Crystal; Symmetry; Case; Method; Remark; Result; experimental value
Co21Ge2B6; Fm-3m; -; r²SCAN; -; formation energy E_f of the most favorable swap defect between two different elements 0.53 eV; -
ScAl; Cmcm; -; r²SCAN; the magnetic order is undecided; net magnetization 0.21 μB/atom; -
CrB-type LaGa; #63; -; r²SCAN; -; "mass per unit volume 6.17 g cm⁻³; energy above the lowest-energy combination of other phases -14 meV/atom; E_coh 4.08 eV/atom; Fermi-level density of states 0.65 per eV per atom"; -
monoclinic zirconium titanium germanide Zr₂Ti₃Ge₄(1 1 -3); #14; -; r²SCAN; -; surface formation energy 1.94 J m⁻²; -
rhombohedral strontium scandium oxide Sr₃Sc₂O₆; #167; -; HSE06; -; "calculated minimum direct band gap 5.31 eV; calculated band-gap energy (incl. SOC) 5.21 eV"; -
ScRhTe; F-43m; temperature: 300, doping: 20; r²SCAN; -; "n-type Fermi surface complexity factor N_v*K* at 10²⁰ cm⁻³ and 300 K 8.5; ratio of the maximum n-type power factor along the best axis to the worst-axis power factor at the same carrier concentration and 300 K 1.0; N_v*K* for holes (p = 10²⁰ cm⁻³, T = 300 K) 2.3; thermoelectric power factor (PF) anisotropy ratio, best/worst axis, with hole doping optimised for the best axis (T = 300 K) 1.0"; -
tetragonal Y-Ni-Ga compound YNiGa₅; #123; -; r²SCAN; -; "shear modulus G 47 GPa; E 119 GPa"; -
β-strontium disilicide; #141; -; r²SCAN; -; bulk modulus 58 GPa; SrSi2 (SrSi2 type, P4332): bulk modulus = 50.3 GPa
monoclinic palladium telluride Pd₃Te₄(1 0 0); #12; -; RPBE; -; "RPBE ΔE_ads(*O) 1.945 eV; adsorption energy of OOH calculated with the RPBE functional 4.22 eV; RPBE adsorption energy of O relative to that of OOH -2.28 eV"; -
orthorhombic sodium gold arsenide Na₂AuAs; #63; -; r²SCAN; -; "mass per unit volume 5.92 g cm⁻³; energy above the lowest-energy combination of other phases -77 meV/atom; E_coh 2.70 eV/atom"; -
tetragonal Ga₂TeSe₂(1 0 1); #109; -; r²SCAN; may be polar; surface formation energy 0.47 J m⁻²; -
orthorhombic aluminum tin oxide Al₂SnO₅; #63; Niᵢ center; the study of a defect (r2SCAN, against HSE06's band edges); -; "mid-gap defect formation energy in the most favourable chemical-potential limit 1.01 eV; formation energy of the interstitial with the Fermi level at midgap, referenced to the pure element 1.01 eV"; -
clinopyroxene MgGeO3; C2/c; ion: Cu, by: interstitial, directions: 1; a search for hops corrected in HSE06 (with a learned potential, which alone relaxed some or all structures); here with no correction for the supercell's size; HSE06 migration barrier of interstitial Cu along the lowest-energy path 1.346 eV; -
hexagonal zirconium tantalum aluminum carbide ZrTa₂AlC₂; #194; -; r²SCAN; -; formation energy from the elements -0.74 eV/atom; -
Ti3Sn2O10; Cmm2; -; the study of doping limits (r2SCAN, against HSE06's band edges); -; "E_CBM − E_pin for n-type doping -0.01 eV; p-type doping limit above the VBM 1.51 eV"; -
orthorhombic tantalum vanadium silicide Ta₂V₃Si₃(2 1 1); #72; -; r²SCAN; -; surface formation energy 2.62 J m⁻²; -
trigonal ordered Mg₀.₈Cd₀.₂Te; #156; -; the study of doping limits (r2SCAN+rVV10, against HSE06's band edges); -; E_CBM − E_pin for n-type doping 0.206 eV; -
PtGeS; Pca21; neutral S vacancy, S-rich; r²SCAN; -; ΔE_f 3.35 eV; -
monoclinic lanthanum yttrium telluride La₄YTe₇(1 0 1); #12; -; r2SCAN+rVV10; -; electron work function 4.10 eV; -
monoclinic Ag-Al compound Ag₄Al₇; #12; neutral v_{Al} center, μ_Al at the Al-rich limit; r²SCAN; -; ΔE_f 0.57 eV; -
monoclinic zirconium cobalt phosphide Zr₂CoP(1 0 0); #11; -; r2SCAN+rVV10; -; surface formation energy 2.00 J m⁻²; -
monoclinic CdC₄HO₄N₃·2H₂O(1 0 0); #14; -; r2SCAN+rVV10; -; ionisation energy 6.71 eV; -
tetragonal Ni-In compound Ni₄In; #87; -; r²SCAN; -; formation energy from the elements 0.00 eV/atom; -
tetragonal palladium mercury phosphide Pd₅HgP; #123; -; r²SCAN; -; formation energy from the elements -0.41 eV/atom; -